DFT results

At the PET-OMat-S (machine-learned potential) level, Mo4Se3Te5 (Pm) (remark: doubtful: it includes the strain energy of another functional's geometry) shows a ΔEf of -0.34 eV atom⁻¹.

At the PBEsol level, Li2FCl (P4/mmm) shows a ΔEf of -2.25 eV atom⁻¹.

At the PBE level, ZrSiGe2 (R3m) shows a ΔEf of 0.26 eV atom⁻¹.

At the PBEsol level, TiCr3O6 (R3) shows a ΔEf of -2.24 eV atom⁻¹.

At the LDA level, Li2GaAlO4 (Pc) (remark: doubtful: it includes the strain energy of another functional's geometry) shows a ΔEf of -2.60 eV atom⁻¹.

According to PET-MAD-S 1.6 (machine-learned potential), AlIn2GaAs2Sb2 (Pmm2) has a ΔEf of -0.31 eV atom⁻¹.

According to LDA, V2NbCN2 (Pm) (remark: doubtful: it includes the strain energy of another functional's geometry) has a ΔEf of -0.97 eV atom⁻¹.

At the PET-OMat-S (machine-learned potential) level, Cd3SSe2 (I-4m2) shows a ΔEf of -0.63 eV atom⁻¹.

At the PBE+U level, Li12EuZn (Fm-3c) shows a ΔEf of -0.01 eV atom⁻¹.

At the PBEsol level, CoFeNi2 (Pmmm) (remark: not the ground state) shows a ΔEf of 0.09 eV atom⁻¹.

According to PBE, CdZnSe2 (R-3m) (remark: doubtful: it includes the strain energy of another functional's geometry) has a ΔEf of -0.42 eV atom⁻¹.

At the r2SCAN level, TiHfCN (Cm) shows a ΔEf of -1.56 eV atom⁻¹.

In experiments on SiTi (Pnma), the formation enthalpy is -159 kJ/mol. According to r2SCAN, SiTi (I-4m2) has a ΔEf of -0.28 eV atom⁻¹.

At the PBE level, Ga2Te5 (digallium pentatelluride) (I4/m) shows a ΔEf of -0.25 eV atom⁻¹.

At the PBEsol level, BaYbMg4Bi4 (C2/m) shows a ΔEf of -0.59 eV atom⁻¹.

At the PBEsol level, InGaP2 (P3m1) shows a ΔEf of -0.27 eV atom⁻¹.